Computed values

Calculations on TiMoN2 (P-6, No. 174) with r²SCAN+SOC yield a volume of 10 Å³/atom.

Calculations on ordered Sn0.75Si0.25O2 (R-3, No. 148) with PBEsol yield a static permittivity of 28.